DFT results

- LaAg2AlPb in I41/amd: r2SCAN (remark: doubtful) energy relative to the ordered P4/mmm structure -23.49 meV atom⁻¹